Calculated properties

TaMo2N (Cmmm)
functional: SevenNet-l3i5 (machine-learned potential)
softest optical mode frequency at q = 0 (negative if unstable): 41.92 cm⁻¹